Simulation summary

Li₃Rh [Pnma, #62]
functional: r²SCAN
net moment: 0.00 μB/atom

Ir₂P₁₀Pt₃ [P2₁/c, #14]
functional: r²SCAN
shear modulus: 132 GPa
Young's modulus: 323 GPa

AgN₄Pa₃Se₂ [R3m, #160]
functional: r²SCAN
density: 9.32 g/cm³
energy above competing phases: 15 meV/atom
cohesive energy: 6.33 eV/atom

HfTaCN [R-3m], (01-15) surface
functional: r²SCAN
surface energy: 1.93 J/m2

Ga₄In₄Te₁₉Tl₂(100) slab [P4̄, #81]
functional: r²SCAN
ionization energy: 4.94 eV

CuNa₄O₃ [Immm, #71]
functional: r2SCAN+U
density: 2.68 g/cm³
energy above competing phases: 89 meV/atom

RbAg3Au2 [Cmcm]
functional: r²SCAN
volume: 24.1 Å³/atom

Al₅CuRe₈ [P4mm, #99]
functional: r2SCAN, with independent particles
film's extinction coefficient k at 365 nm: 3.08
film's refractive index n at 365 nm: 4.28

Au₂S (aurous sulfide) [Pn3̄m, #224]
functional: r2SCAN+rVV10
shear modulus: 3 GPa
Young's modulus: 9 GPa

Mg4NiO5 [R-3m], temperature: 300
functional: Boltzmann equation in PET-OMat, on a structure that the potential relaxed and DFT didn't
remark: without scattering by spins
mean lattice thermal conductivity at 300 K by the Boltzmann equation in a learned potential: 16.98 W/(m K)
lattice thermal conductivity in its best direction at 300 K by the Boltzmann equation in a learned potential: 19.13 W/(m K)
lattice thermal conductivity in its worst direction at 300 K by the Boltzmann equation in a learned potential: 12.69 W/(m K)
ratio of the best direction's lattice thermal conductivity to the worst's at 300 K by the Boltzmann equation in a learned potential: 1.51
mean lattice thermal conductivity with one isotope of each element at 300 K by the Boltzmann equation in a learned potential: 18.37 W/(m K)
lattice thermal conductivity along a at 300 K by the Boltzmann equation in a learned potential: 19.13 W/(m K)

HfN₃Ti₂ [P3̄m1, #164]
functional: r²SCAN
net moment: 0.00 μB/atom

Ba4Ga2Bi3P3 [Ama2], wavelength: 555, thickness: 200
functional: r²SCAN
least plasma energy over polarisations: 0.20 eV
ratio of the second-greatest to the greatest of the three principal plasma energies: 0.98
reflectance at 555 nm: 29 %
plasmonic quality −ε1/ε2 at 555 nm: 0.00
lightness L*: 61
redness a*: 1

AgAuSb₂Te₂ [Cc, #9], temperature: 300
functional: r2SCAN+rVV10
lattice thermal conductivity in its best direction at 300 K by the Boltzmann equation in r2SCAN: 1.75 W/(m K)
mean lattice thermal conductivity with one isotope of each element at 300 K by the Boltzmann equation in r2SCAN: 1.44 W/(m K)
share of the heat-carrying phonons' scattering that is by four-phonon collisions at 300 K by the Boltzmann equation in r2SCAN: 14.2 %
free path beyond which half of the heat is carried at 300 K by the Boltzmann equation in r2SCAN: 32.0 nm
lattice thermal conductivity along a at 300 K by the Boltzmann equation in r2SCAN: 1.73 W/(m K)
lattice thermal conductivity along b at 300 K by the Boltzmann equation in r2SCAN: 0.85 W/(m K)

Sr7Mn4O15 [I4/mmm]
functional: r2SCAN+U
calculated least direct gap: 1.11 eV

GaGe₄IrRe₂ [P4̄n2, #118], temperature: 300
functional: r²SCAN
lattice thermal conductivity along c at 300 K by the Boltzmann equation in r2SCAN: 1.64 W/(m K)

Ca₂PbS₃ [Cmcm, #63], carriers: both
functional: HSE06 with spin-orbit coupling where it matters
mean electron mass: 0.19 m_e